DFT results

ωB97M-V//r²SCAN+rVV10 predicts that the ligand transfer O* + Hhfac → O-H* + hfac*, which hands hfac to a top Si atom (originally bonded to 4 O) on amorphous SiO2 with 1.4 free OH per nm² (1.45 nm² cell) (remark: not checked against measurements; a higher saddle may lie on the way; one patch of a glass that a learned potential made; other bonds change too; the barrier may be largely the molecule's release from another site; the site is in a strained three-membered ring; the surface is metastable, as it has a lower form) has a reverse barrier of 1.54 eV.
RPBE//r²SCAN+rVV10 gives the etch step *RuO + *Cl → RuOCl(g) (the Ru is an adatom, and takes Cl from the terrace) on Ru(0001) + 6.0 Cl nm⁻² (terrace) (1.01 nm² supercell) (remark: not checked against measurements; other bonds change too; the product is barely a minimum) a reverse barrier (from the adsorbed products) of 0.01 eV.
r2SCAN meta-GGA predicts that an O vacancy near the interface of amorphous HfO2 on amorphous InGaZn4O7 (1.8 Å into the amorphous HfO2 from interface 1, total charge 0, reaction: the O vacancy + H2 → 2 H on its cations) (remark: one path at one site in one model; may include a change elsewhere in the stack; not checked against measurements) has a reverse barrier of 1.51 eV.
HISS predicts that a vacant S site near the amorphous Al₂O₃/monolayer MoS₂ interface (1.5 Å into the monolayer MoS2 from interface 1, total charge +1, reaction: H in the S vacancy → the vacancy + H on a nearby anion) (remark: one path at one site in one model; an end point may not be fully relaxed; the path dips below its end; not checked against measurements) has a reverse barrier of 2.80 eV and a reaction energy (final less initial state) of -0.92 eV.
HISS predicts that an O vacancy near the interface of monoclinic HfO2(001) on amorphous SiO2 (5.9 Å into the monoclinic HfO2 from interface 1, total charge +2, reaction: H in the O vacancy + H on a nearby anion → the vacancy + H2) (remark: one path at one site in one model; not checked against measurements) has a reverse barrier of 0.13 eV.
ωB97M-V//r²SCAN+rVV10 predicts that the ligand transfer O* + MoF6 → O-MoF5* + F*, which hands F to a top Al atom (originally bonded to 3 O) on clean (0001)-oriented α-Al₂O₃ slab (1.37 nm² supercell) (remark: not checked against measurements; other bonds change too) has a reverse barrier of 2.04 eV.
ωB97M-V//r²SCAN+rVV10 predicts that the etch step *Ga + *NH2 + HF(g) → *Ga-F + NH3(g) (HF turning NH2 into NH3) on slab of GaN(0001) passivated with NH₂ on ¾ of its uppermost Ga atoms and NH₃ on the remaining ¼ (1.05 nm² supercell) (remark: not checked against measurements; a barrierless path may exist; a higher saddle may lie on the way; the polar slab has an unscreened field; the saddle covers only a later part of the step; the saddle covers only part of the step) has a reverse barrier (from the adsorbed products) of 0.39 eV.
HSE06 hybrid DFT predicts that a Si dangling bond (backed by three O) near the interface of SiO2 on Si0.75Ge0.25(001) strained to Si (3.6 Å into the amorphous SiO2 from interface 2, total charge 0, reaction: Si-Cl + H2O → Si-OH + HCl) (remark: one path at one site in one model; not checked against measurements) has a reverse barrier of 1.34 eV.
HSE06-D3(BJ)//r²SCAN+rVV10 predicts that the reaction Si3H8(g) → SiH(SiH3)2* + H* (dissociative adsorption) at two neighbouring rebonded atoms at a step's foot (bare Si and bare Si) on clean Si(001)-(2×1) surface with rebonded SB step edges (4.73 nm² supercell) (remark: r2SCAN+rVV10 missed its lab check on barriers; a structure isn't fully relaxed; other bonds change too; the steps were kept buckled, though a level form with spins is lower in some methods) has a reverse barrier of 2.13 eV.
HSE06 hybrid DFT gives a Si dangling bond bonded to two O atoms and one Si atom near the interface between SiO₂ and Si(001) in model 2 (0.9 Å into the amorphous SiO2 from interface 1, total charge 0, reaction: Si-H + HF → Si-F + H2) (remark: one path at one site in one model; not checked against measurements) a reverse barrier of 2.66 eV.
HSE06-D3(BJ)//r²SCAN+rVV10 predicts that the reaction O-H* + TaCl5 → O-TaCl4* + HCl (first ligand exchange) on hydroxylated monoclinic HfO2(001), with 7.6 bridging OH per nm² (1.06 nm² cell) (remark: r2SCAN+rVV10 missed its lab check on barriers; a lower path may exist; other bonds change too) has a reverse barrier (from the adsorbed products) of 0.80 eV.
r2SCAN meta-GGA predicts that a Ga DB backed by three N atoms near the GaN(0001)/Al₂SiO₅ interface (0.9 Å into the GaN from interface 1, the Ga face, (0001), of GaN against Al2SiO5, total charge +1, reaction: Ga-H + H on an anion → bare Ga + H2) (remark: one path at one site in one model; not checked against measurements) has a reverse barrier of 0.16 eV.
RPBE//r²SCAN+rVV10 gives the reaction GeH4(g) → GeH3* + H* (dissociative adsorption; GeH3 goes to the Ge atom and H to the Sn atom) at the two atoms of one dimer (bare Ge and bare Sn) on otherwise H-saturated Ge(001)(2×1) (2.56 nm² supercell) (remark: r2SCAN+rVV10 missed its lab check on barriers; other bonds change too; the product isn't quite the equation's) a reverse barrier of 0.58 eV.
HSE06 hybrid DFT predicts that O vacancy in the vicinity of the a-In₃GaZn₂O₈/a-Al₂O₃ interface (2.2 Å into the amorphous Al2O3 from interface 1, total charge +2, reaction: H in the O vacancy + H on a nearby anion → the vacancy + H2) (remark: one path at one site in one model; not checked against measurements) has a reverse barrier of 0.19 eV.
r2SCAN meta-GGA predicts that an O vacancy near the interface of amorphous SiO2 on amorphous InGaZnO4 (model 2) (2.3 Å into the amorphous InGaZnO4 from interface 1, total charge +2, reaction: H in the O vacancy + H on a nearby anion → the vacancy + H2) (remark: one path at one site in one model; an end point may not be fully relaxed; may include a change elsewhere in the stack; the path dips below its end; not checked against measurements) has a reverse barrier of 0.01 eV.
HSE06 hybrid DFT predicts that regular network O atom close to the interface of amorphous Al₂O₃ on amorphous InGaZn₄O₇ (0.2 Å into the amorphous Al2O3 from interface 1, total charge +1, reaction: O-H → H on another O, sought towards the channel's middle) (remark: one path at one site in one model; not checked against measurements) has a reverse barrier of 1.29 eV.
LC-ωPBE predicts that a Ga dangling-bond centre with two As and one O neighbours near the interface of Al₂O₃ and cation-terminated In₀.₅Ga₀.₅As(001) (0.5 Å into the In0.5Ga0.5As from interface 2, the lower cation-terminated (001) face of In0.5Ga0.5As against Al2O3, total charge 0, reaction: Ga• + H2O → Ga-OH + H) (remark: one path at one site in one model; the released atom ends up bonded, not free; the products have a lower arrangement; not checked against measurements) has a reverse barrier of 0.51 eV.
r²SCAN+rVV10 predicts that a Ga DB backed by three N atoms near the Al₀.₂₅Ga₀.₇₅N(0001)/Al₂O₃ interface (0.9 Å into the Al0.25Ga0.75N from interface 1, the Ga face, (0001), of Al0.25Ga0.75N against Al2O3, total charge 0, reaction: Ga• + NH3 → Ga-NH2 + H) (remark: one path at one site in one model; the released atom ends up bonded, not free; not checked against measurements) has a reverse barrier of 0.38 eV.
RPBE//r²SCAN+rVV10 predicts that the etch step F(g) → F (on its neighbour Si), with the surface's Si-Si parted (the first reaction of F• near the Ge-Si dimer bond of (*Ge)2(*SiF)GeF) on Si₀.₅Ge₀.₅(100)-(2×1) with its dimer atoms each bearing one F (1.22 nm² supercell) (remark: r2SCAN+rVV10 missed its lab check on barriers; a barrierless path may exist; a lower path may exist; a structure isn't fully relaxed; another bond may react more easily; its electronic state is in doubt; one random arrangement of the alloy; semilocal DFT tends to lower or remove radicals' barriers; the etchant has already bound at the start; the saddle covers only part of the step; the saddle may be that of another motion) has a reverse barrier of 0.81 eV.
RPBE//r²SCAN+rVV10 predicts that the etch step *TiF2 + HF(g) → *TiF2-F + H (on 1 O) (HF splitting its H-F bond; once the site has reacted with 2 HF) on clean TiO₂-terminated (001) surface of tetragonal SrTiO₃ (1.21 nm² supercell) (remark: not checked against measurements; a barrierless path may exist; a lower path may exist; other bonds change too; the product isn't quite the equation's; the reference surface relaxed to a lower form) has a reverse barrier of 1.39 eV.
HISS gives a dangling bond of N3≡Si• type near the Si₃N₄ interface with both polar faces of Al₀.₂₅Ga₀.₇₅N (1.0 Å into the amorphous Si3N4 from interface 2, the N face, (000-1), of Al0.25Ga0.75N against Si3N4, total charge 0, reaction: Si• + H2 → Si-H + H) (remark: one path at one site in one model; the products have a lower arrangement; not checked against measurements) a reverse barrier of 0.17 eV and a reaction energy (final less initial state) of 0.41 eV.
r2SCAN meta-GGA gives an O vacancy near the interface of amorphous Al2O3 on β-Ga2O3(-201) (1.1 Å into the amorphous Al2O3 from interface 1, total charge +1, reaction: H in the O vacancy → the vacancy + H on a nearby anion) (remark: one path at one site in one model; the end is hardly a minimum; the products have a lower arrangement; not checked against measurements) a reverse barrier of 0.02 eV and a reaction energy (final less initial state) of 2.17 eV.
HISS predicts that a Si dangling bond with three O back bonds near the interface of SiO₂ on 4H-SiC{0001} polar faces (4.6 Å into the amorphous SiO2 from interface 1, the Si face, (0001), of 4H-SiC against SiO2, total charge 0, reaction: Si-H + HCl → Si-Cl + H2) (remark: one path at one site in one model; an end point may not be fully relaxed; the products have a lower arrangement; not checked against measurements) has a reverse barrier of 2.45 eV and a reaction energy (final less initial state) of -0.63 eV.
RPBE//r²SCAN+rVV10 gives the etch step (*N)2(*NH)Si(NH2) + HF(g) → (*N)2SiF(NH2)···*NH2 (HF adding across the Si-N back bond (to *NH), with a neighbouring group of the surface as the proton's relay) on a-Si₃N₄ surface at coverages of 4.3 nm⁻² for NH₂ and 4.3 nm⁻² for NH (at the Si that starts bonded to N at 1.71, N at 1.71, N at 1.81 and N at 1.85 Å, 1.16 nm² cell) (remark: r2SCAN+rVV10 missed its lab check on barriers; a higher saddle may lie on the way; its edge-sharing tetrahedra may be unusually reactive; one patch of a glass that a learned potential made; one site of one small amorphous model; other bonds change too; the saddle covers only a later part of the step; the saddle covers only part of the step; the surface is metastable, as it has a lower form) a reverse barrier of 3.70 eV.